Simulation summary

harmonic transition-state theory on optB88-vdW//rev-vdW-DF2 predicts that the reaction Ir(cod)(Cp)* → Ir(cyclo[CCHCHCHCH])(cod)* + H* on Ir(111) precovered with 1.2 (Cp) per nm² (1.61 nm² cell, cod: 1,5-cyclooctadiene) (remark: the same calculation in rev-vdW-DF2 missed its lab check on clean surfaces' barriers; may be too fast, as any rise to the separated fragments isn't counted) has a decadic logarithm of the forward rate coefficient in s⁻¹ at 200 °C of 10.1, a decadic logarithm of the forward rate coefficient in s⁻¹ at 300 °C of 10.5 and a decadic logarithm of the forward rate coefficient in s⁻¹ at 400 °C of 10.8.

r2SCAN gives C on O's site next to C on O's site in HfZrO4 in Pc (polar orthorhombic phase, Hf and Zr in alternate (001) planes, charge +4, at a 4-fold site of O, C1 symmetry, atom: the other of the defect's two C, with 1 C, 2 O, 2 Zr and 2 Hf as neighbours) (remark: the structure may be metastable in r2SCAN) a maximum eigenvalue of the atom's 3×3 on-site Hessian block (all other atoms frozen) of 64.6 eV/Å², an intermediate principal value of the onsite force-constant tensor Φ_ii (all other atoms clamped) of 40.1 eV/Å² and a lowest eigenvalue of the single-atom Hessian (all other atoms frozen) of 18.7 eV/Å².

PBEsol on r2SCAN geometries predicts that Li diffusion via vacancies in tetragonal Ti2CN in I41/amd (alloy with ordered site occupancy, diffusing atom at a Ti lattice site, forming a pair with a missing Ti atom) (remark: the same calculation in r2SCAN missed its lab check; diffusion in real samples may be far faster) has an equilibrium-vacancy diffusion activation energy with μ_Ti set to bulk Ti of 10.04 eV.

r2SCAN+rVV10 predicts that a single Hf adatom on Al(100) (remark: this method missed its lab check on barriers) has an E_a for hopping along the fast-diffusion direction of 0.805 eV and an exchange-mechanism migration barrier of the adatom at the surface of 0.244 eV.

HSE06 gives the Zr–C complex (Zr(Si)–C(Si)) in quartz (silica) in P3221 (most stable geometry for each charge state) (remark: the supercell may bias an open shell's anisotropy; not checked against measurements) a defect level E(+1/0) − E_v, hydrostatic strain with ΔV/V₀ = -1.5% of 1.268 eV, a defect level E(+1/0) − E_v, hydrostatic strain with ΔV/V₀ = +1.5% of 1.410 eV, a (+1/0) charge transition level above the VBM at -2% biaxial strain in the (001) plane of 1.139 eV, a thermodynamic transition level (+1/0) relative to the valence band maximum, uniaxial stress along [100] giving -1% strain, energetically preferred orientation of 1.230 eV and a thermodynamic transition level (+1/0) relative to the valence band maximum, uniaxial stress along [100] giving +1% strain, energetically preferred orientation of 1.342 eV.

r2SCAN predicts that an O atom (bonded to 3 Ga; 2.68 Å from the defect) (the lower in coupling of 2 such) at an O vacancy holding one H (charge +1; as H on metal; the missing O was bonded to 1 In and 2 Ga; nearest metals Ga at 1.8 Å, Ga at 1.9 Å, In at 2.4 Å, Ga at 3.2 Å and Ga at 3.5 Å) in amorphous In-Ga-Zn oxide (In:Ga:Zn = 1:4:1) (remark: such values missed their lab check; a learned potential made the glass) has a ¹⁷O quadrupolar coupling constant C_Q of 6.04 MHz and a quadrupolar asymmetry parameter η_Q of 0.47.

PBEsol predicts that the band of the antisymmetric deformation of CH3 bonded to Si (4 modes per cell) at the reacting site after the step O-H* + O-SiMe2(NMe2)* → (O)2SiMe2* + HNMe2 (earlier: SiMe2(NMe2)2 binds at O-H and loses NMe2 as HNMe2) on InGaZnO4 (amorphous, surface OH: 6.9 nm⁻²) (simulation cell of 1.2 nm²) (remark: not checked against measurements; one small patch, and a learned potential made the glass; the product may have lower forms) has an integrated IR absorption intensity per cell, polarised along the surface normal of 2.5 km/mol.

HSE06 ΔSCF on r2SCAN+rVV10 geometries predicts that a C atom (in C6H8N, which has no bond to the surface; bonded to H and 2 C; one of 5 alike) of reacted aniline (turned into C6H8N (with H from the slab, with no bond to the surface)) on hydroxylated α-Al2O3(0001), with 5.1 terminal OH and 5.1 bridging OH per nm² (coverage 0.73 per nm²) (remark: not checked against measurements; other products may be lower) has a C 1s XPS binding-energy shift w.r.t. C bonded to H and 2 C in gas-phase benzenamine, averaged over 5 such atoms of 1.39 eV.

TASK gives Ga_i near the a-HfO2/a-In3GaZn2O8 interface (0.1 Å into the amorphous HfO2 from interface 2, bonded to 5 O at charge +3) (remark: one site in one model; shallow levels aren't counted; includes a wider rearrangement of the stack) a stable charge state q for any E_F in the a-In3GaZn2O8 gap of 3 e.

rev-vdW-DF2 gives CH/Si-terminated NbSi2(10-12) with an N precoverage of 2.0 nm⁻² (A = 1.53 nm²) (remark: this method missed its lab check on clean surfaces; the surface itself rearranges; the search may have missed a lower arrangement of the layer) a formation energy relative to CH4(g) and H2(g) of 0.75 eV and an adsorption energy relative to that on the clean surface (positive = destabilized) of 0.01 eV.

RPBE on r2SCAN geometries gives Pt diffusion via vacancies in hexagonal vanadium aluminum carbide (V2AlC) in P63/mmc (replacing aluminum, with an aluminum-site vacancy as its partner) (remark: the same calculation in r2SCAN missed its lab check; diffusion in real samples may be far faster) an equilibrium-vacancy diffusion activation energy with μ_Al set to bulk Al of 3.57 eV.

HSE06 ΔSCF on r2SCAN+rVV10 geometries predicts that a C atom (in C5H7O2; bonded to 3 H and C; one of 2 alike) of reacted acetylacetone (enol) (split into C5H7O2 (on Zr) and H (on O)) on hydroxylated m-ZrO2(-111) at a bridging OH coverage of 4.5 nm⁻² (areal coverage of 0.75 per square nanometer) (remark: not checked against measurements; other products may be lower) has a ΔBE(C 1s) relative to the C bonded to 3 H and C in gaseous acacH, average of 2 such atoms of -1.18 eV.

ωB97X-D3(BJ) predicts that the transition state for the gas-phase protolysis reaction ZrCl4 + HBr → ZrBrCl3 + HCl (via the spin-singlet route) has a d(H–Cl) of the forming bond of 1.55 angstrom and a Mayer bond order of the forming H-Cl bond of 0.44.

r2SCAN gives the Ti–Si complex (Ti(In)–Si(In)) in bixbyite indium oxide in Ia-3 (charge +2, on the In site with 6 O at 2.13 to 2.23 Å, atom: Ti with 6 O at 1.85 to 2.35 Å, part of the defect) a Ti Bader charge q (ground state) of 2.29 e.

r2SCAN gives Re migration by the vacancy mechanism in WC in P-6m2 (on W's site, paired with a vacancy of W) a Q_B(Re, TS) from Bader charge analysis of 1.07 e, a Re magnetic moment at the saddle point of 0 μB, a relaxation volume at the saddle point of -0.7 Å^3 and a shortest Re–C separation in the transition-state geometry of 2.14 angstrom.

ωB97M-V//ωB97X-D3(BJ) gives the InCl3⁻ + CO dissociation channel of gas-phase InCl3(CO)⁻ (a loose complex of fragments) (remark: not checked against measurements) an energy of dissociation at 0 K of 0.05 eV.

r2SCAN+rVV10 gives the band of the Si-O stretch of O bonded to three La and Si (mixed with the symmetric La-O stretch of O bonded to three La and Si; one mode per cell) at the reacting site after the step O-H* + SiMe3(NMe2) → O-SiMe3* + HNMe2 on hydroxylated (0001) face of La2O3 in the hexagonal phase with an areal density of 10.0 OH per nm² (simulation cell of 1.2 nm²) (remark: not checked against measurements; one of several forms of this termination; the product may have lower forms) an integrated IR absorption intensity per cell, polarised along the surface normal of 170 km/mol.

rev-vdW-DF2 on r2SCAN+rVV10 geometries gives one H2O molecule in borosilicate glass with a 4:15 molar ratio of boron to silicon (model composition Si30B8O72) (remark: not checked against measurements; the glass is a bond-switching model) an energy of solution at the energetically preferred site (w.r.t. the free gas, negative means bound, median of 5 model cells) of -0.51 eV.

r2SCAN molecular dynamics predicts that the recoil ejection of C from the surface of fully H-passivated, Si-terminated 4H-SiC(0001), one H per top Si (C held by 4 C-Si bonds to the surface, 2.10 Å below the outermost atom, knocked at 50° to the outward normal with a random open azimuth, 21.06 eV recoil, single trajectory, 0.98 nm² slab cell, 0 K) has a ΔE_pot at 4.67 fs of 6.61 eV, a ΔE_pot at 10.02 fs of 9.43 eV, a ΔE_pot at 16.2 fs of 10.61 eV, a ΔE_pot at 22.5 fs of 12.53 eV, a ΔE_pot at 28.93 fs of 14.23 eV and a ΔE_pot at 37.51 fs of 14.66 eV.

transition-state theory on r2SCAN+rVV10 predicts that a single Ni atom adsorbed on a two-monolayer pseudomorphic Ni film on Ru(0001) (remark: not checked against measurements; a lower route may have been missed; it's partly embedded in the top layer; the added element's arrangement is assumed; the prefactor is assumed, and may be tenfold off) has an adatom hop rate per path along the easy diffusion direction at 25 °C of 1.5e+09 s⁻¹, an adatom hop rate per path along the easy diffusion direction at 100 °C of 1e+10 s⁻¹, an adatom hop rate per path along the easy diffusion direction at 250 °C of 9.5e+10 s⁻¹ and an adatom hop rate per path along the easy diffusion direction at 400 °C of 3.5e+11 s⁻¹.

r2SCAN molecular dynamics gives one impact of a neutral 25 eV Ar atom on fluorinated monoclinic HfO2(-111), with 18.3 F per nm², after adding 6.1 HF per nm² (incident along the normal, on a line that passes 1.12 Å from H 2.2 Å below the top and 0.58 Å from O 2.9 Å below the top, slab at 0 K, at the moment of the greatest force on the projectile) (remark: one trajectory, not a mean) a F_net on the projectile of 20.7 eV/Å, a distance between the projectile and the nearest O atom of 1.72 angstrom and a depth z of the projectile (z = 0 at the topmost host atom, z > 0 below) of 1.52 angstrom.

HISS predicts that Os replacing Ga (Os(Ga)) in cubic gallium arsenide (net magnetization 1 μB (q = 0), 2 μB (q = -1)) (remark: the spin is unsure; such barriers missed their lab check, and real ones can be far lower) has a Marcus barrier for electron capture in charge state 0 of 0.08 eV and a nonradiative hole capture barrier in the Marcus approximation, charge state -1 before capture of 1.99 eV.

binary-encounter-Bethe (BEB) theory on G0W0 levels//ωB97X-D3(BJ) gives gaseous GeCl(NMe2)2 (name: chlorobis(dimethylamido)germanium) (remark: not checked against measurements) a Maxwell-averaged electron ionisation rate coefficient ⟨σv⟩ at T_e = 2 eV of 8.6e-16 m³/s, a Maxwell-averaged electron ionisation rate coefficient ⟨σv⟩ at T_e = 3 eV of 6e-15 m³/s, a Maxwell-averaged electron ionisation rate coefficient ⟨σv⟩ at T_e = 5 eV of 3.6e-14 m³/s and a Maxwell-averaged electron ionisation rate coefficient ⟨σv⟩ at T_e = 10 eV of 1.8e-13 m³/s.

ωB97M-V with measured sublimation enthalpies and rev-vdW-DF2's formation energy of the solid gives the reaction Ni(iPr-amd)2(g) + 2 SiH4(g) → NiSi2(s) + 2 CH3CH(CH3)NCHCH3(g) + 2 CH3CHCH2(g) + H2(g) + 2 NH3(g) (iPr-amd: N,N'-diisopropylacetamidinate) (remark: this method missed its lab check) a ΔH_rxn(298 K) of -1.79 eV.